Computed values

compound & symmetry & system & functional & remark & surface energy γ [J/m^2] & measured \\
\hline
FePtNi & #44 & (100)-oriented surface, 4.0 Å thick film & GGA-PBE & - & 2.07 & - \\
orthorhombic barium cerium oxide & #62 & (001)-oriented surface, 9.3 Å thick film & r²SCAN & - & 0.91 & - \\
Ni3Al4 & #12 & (001)-oriented surface, 9.1 Å thick film & GGA-PBE & - & 1.40 & - \\
yttrium monoaluminate & #167 & (11-20)-oriented surface, 5.3 Å thick film & PET-OMat-S (machine-learned potential) & - & 1.11 & - \\
PdNiGaAl & #99 & (110)-oriented surface, 6.2 Å thick film & GGA-PBE & doubtful: it includes the strain energy of another functional's geometry & 1.20 & - \\
Cd2HgTe3 & #119 & (100)-oriented surface, 4.7 Å thick film & WC & doubtful: it includes the strain energy of another functional's geometry & 0.19 & - \\
rutile GeO2 & P42/mnm & (100) surface, 4.5 Å film & DFT-LDA & - & 1.31 & - \\
HfVO4 & #4 & (001)-oriented surface, 9.9 Å thick film & PET-OMat-S+D3(BJ) (machine-learned potential) & - & 2.72 & - \\
In2AlPAs2 & #156 & (11-20)-oriented surface, 8.4 Å thick film & GGA-PBE & - & 0.54 & - \\
WGeSi & Cmmm & (100) surface, 9.3 Å film & GGA-PBEsol & doubtful: it includes the strain energy of another functional's geometry & 2.17 & - \\
WNbSi4 & #141 & (001)-oriented surface, 16.0 Å thick film & PW91 & doubtful: it includes the strain energy of another functional's geometry & 2.09 & - \\
Y2Al3SnSi & #8 & (010)-oriented surface, 4.1 Å thick film & PET-OMAD-S (machine-learned potential) & - & 1.14 & - \\
In3Al2GaN6 & Cm & (010) surface, 10.0 Å film & GGA-PBEsol & - & 1.58 & - \\
Mg2CdZnS4 & R-3m & (11-20) surface, 7.4 Å film & SevenNet-0 (machine-learned potential) & - & 0.54 & - \\
Ti3Nb3Bi2 & #155 & (10-10)-oriented surface, 10.8 Å thick film & SevenNet-0 (machine-learned potential) & - & 1.29 & - \\
Au2AgSn & #63 & (001)-oriented surface, 7.4 Å thick film & r²SCAN & doubtful: it includes the strain energy of another functional's geometry & 0.56 & - \\
PtSeTe & #164 & (10-10)-oriented surface, 17.0 Å thick film & PW91 & doubtful: it includes the strain energy of another functional's geometry & 0.55 & - \\
RuCuAl & #216 & (110)-oriented surface, 7.9 Å thick film & r²SCAN & - & 1.61 & - \\
Ni2GeSi & P21/m & (001) surface, 11.3 Å film & DFT-LDA & doubtful: it includes the strain energy of another functional's geometry & 1.88 & - \\
rutile-type rhodium(IV) oxide & - & (100)-oriented surface, 4.5 Å thick film & GGA-PBEsol & - & 1.68 & - \\
CoFe & #187 & (11-20)-oriented surface, 8.7 Å thick film & GGA-PBEsol & doubtful: it includes the strain energy of another functional's geometry & 2.53 & - \\
CoNiCu & #12 & (100)-oriented surface, 12.2 Å thick film & EAM (force field) & - & 1.92 & - \\
Cd2As3I & #15 & (001)-oriented surface, 15.6 Å thick film & MACE-MPA-0 (machine-learned potential) & - & 0.41 & - \\
PdNiGe & #31 & (100)-oriented surface, 7.8 Å thick film & GGA-PBE & doubtful: it includes the strain energy of another functional's geometry & 1.15 & - \\
Ga2Ta3 & #127 & (100)-oriented surface, 6.8 Å thick film & PET-OMAD-S (machine-learned potential) & - & 2.78 & - \\
TaW2 & #69 & (100)-oriented surface, 6.4 Å thick film & GGA-PBEsol & doubtful: the cell's symmetry or starting geometry may have kept it from a lower structure & 4.11 & - \\
ZB gallium monoarsenide & - & (110)-oriented surface, 12.2 Å thick film & PET-OMAD-S (machine-learned potential) & - & 0.64 & surface energy = 0.86 J/m² (zinc-blende, (110) face) \\
δ′-NbN & P63/mmc & (11-20) surface, 7.5 Å film & PET-OMat-S (machine-learned potential) & - & 2.26 & - \\
Li2CrF6 & #136 & (100)-oriented surface, 9.1 Å thick film & PET-OMat-S (machine-learned potential) & - & 0.79 & - \\
MgLu & P-6m2 & (11-20) surface, 8.2 Å film & PET-MAD-S 1.6 (machine-learned potential) & - & 1.02 & - \\
ordered Cd0.5Zn0.5O & #31 & (010)-oriented surface, 12.2 Å thick film & GGA-PBEsol & - & 2.14 & - \\
ordered Sn0.5Ge0.5N & #46 & (010)-oriented surface, 11.7 Å thick film & GGA-PBE & - & 0.97 & - \\